magnesium manganese telluride Mg3MnTe4 [#115], manganese-site antimony (Sb_Mn), site fraction 1/4 / r²SCAN0 (remark: doubtful) / calculated largest Eg near the Fermi energy: 1.808 eV
AlPO4 [#82], neutral phosphorus vacancy (V_P), biaxial ε∥ = -1.5% on (001), 48 atoms/cell / HSE06 (remark: doubtful) / calculated largest Eg near the Fermi energy: 2.958 eV; vs experiment: undoped AlPO4 (phase not stated): optical gap = 8.1 eV
SnGe3TeSe3 [#6], neutral germanium on the tellurium site (Ge_Te), simulation box of 32 atoms / r2SCAN / calculated largest Eg near the Fermi energy: 0.373 eV / calculated energy separation between the highest filled and lowest empty states: 0.123 eV
SiO2 [#182] / PBE0@PBE / calculated largest Eg near the Fermi energy: 8.055 eV / calculated energy separation between the highest filled and lowest empty states: 8.055 eV; vs experiment: SiO2 (quartz, P3121): band gap = 9.0 eV (approximate)